amorphous indium gallium zinc oxide with an atomic ratio of In:Ga:Zn = 2:1:1, O atom (bonded to 1 In, 1 Ga and 1 Zn at 1.81 to 2.09 Å), melt-quench model no. 2, without defects by LAK on r²SCAN geometries (remark: such values missed their lab check; a learned potential made the glass) → nuclear quadrupole coupling constant C_Q of ¹⁷O 5.43 MHz
reduced-density amorphous InGaZnO4 (ρ = 4.75 g cm⁻³), O atom (bonded to 1 In, 1 Ga and 1 Zn at 1.82 to 2.13 Å) (the lower in coupling of 2 such), melt-quench model no. 2, without defects by r²SCAN (remark: such values missed their lab check; a learned potential made the glass) → nuclear quadrupole coupling constant C_Q of ¹⁷O 5.26 MHz, η_Q 0.50
amorphous indium gallium zinc oxide with an atomic ratio of In:Ga:Zn = 1:3:6, O atom (bonded to 2 Ga and 1 Zn at 1.77 to 1.91 Å), melt-quench model no. 4, without defects by LAK on r²SCAN geometries (remark: such values missed their lab check; a learned potential made the glass) → nuclear quadrupole coupling constant C_Q of ¹⁷O 4.57 MHz
In2O3 in the amorphous state, O atom (bonded to 4 In at 2.09 to 2.31 Å) (the lower in coupling of 2 such), melt-quench model no. 3, without defects by r²SCAN (remark: such values missed their lab check; a learned potential made the glass; the sign means little, as η is near 1) → nuclear quadrupole coupling constant C_Q of ¹⁷O -3.82 MHz, η_Q 0.92
amorphous indium gallium zinc oxide with an atomic ratio of In:Ga:Zn = 3:1:2, O atom (bonded to 2 In and 2 Zn at 2.01 to 2.19 Å), melt-quench model no. 6, without defects by r²SCAN (remark: such values missed their lab check; a learned potential made the glass) → nuclear quadrupole coupling constant C_Q of ¹⁷O 2.41 MHz, η_Q 0.82
amorphous indium gallium zinc oxide with an atomic ratio of In:Ga:Zn = 1:1:2, O atom (bonded to 2 In, 1 Ga and 1 Zn; 2.58 Å from the defect) at an O vacancy (charge 0; the missing O was bonded to 1 In, 1 Ga and 2 Zn; nearest metals Zn at 1.6 Å, In at 1.9 Å, Zn at 2.3 Å, Ga at 2.5 Å and Zn at 3.2 Å) by LAK on r²SCAN geometries (remark: such values missed their lab check; a learned potential made the glass; it may ionize in a larger cell; includes a lasting rearrangement of the glass) → nuclear quadrupole coupling constant C_Q of ¹⁷O -3.07 MHz